Calculated properties

We ran PBEsol on Co4PdCu in Cm, No. 8 and found that its volume is 11 Å³ per atom.

We ran PET-OMat-S (machine-learned potential) on ReCr8 in I4/mmm and found that its volume is 12 Å³ per atom.

When Mn2Ge in P63/mmc, No. 194 (-3% uniaxial strain along [0001]) is calculated with mBEEF, the magnetic moment is 2.1 μB per atom.

When Cs3SO4F in I4/mcm is calculated with HSE06 (remark: doubtful), the hole mass (harmonic mean over directions) is 5.662 m_e.